DFT results

| formula | case | functional | remark | result |
|---|---|---|---|---|
| O_i defect in amorphous In-Ga-Zn oxide, cation ratio In:Ga:Zn = 1:4:1 | site hosting a peroxo group at defect charge 0, one O having Ga neighbors at 1.92 and 1.95 Å, its partner Ga at 2.03 Å and Zn at 2.06 Å | HSE06 | a learned potential made the glass; not checked against measurements, and a related check on crystals missed; a single hole may be bound too weakly; one site in one model; includes a lasting rearrangement of the glass | charge-state transition level (0/−) under the CBM 0.79 eV; charge-state transition level (−/2−) under the CBM 1.61 eV; charge-state transition level (−/2−) referenced to the VBM 1.41 eV |
| tetragonal perovskite barium titanium oxide | ruthenium atom occupying a barium lattice site | DD-RSH-CAM | the perfect host is probably unstable at 0 K; less sure for a partly filled d or f shell; a charge may not be stable | charge-state transition level (−/2−) under the CBM 0.13 eV |
| 2H-molybdenum(IV) sulfide | copper interstitial | HSE06 | a lower state may be missing; less sure for a partly filled d or f shell; this method missed its lab check | charge-state transition level (+/0) under the CBM 0.11 eV |
| a-In-W-O (In:W = 14:1) containing an H_i defect | realization no. 6 of the 156-atom cell | r2SCAN | a learned potential made the glass; not checked against measurements; the RPA puts such levels lower in energy | thermodynamic transition level (+1/-1) below E<sub>C</sub> (most favorable site per charge state, only hydride configurations at q = -1) -1.42 eV |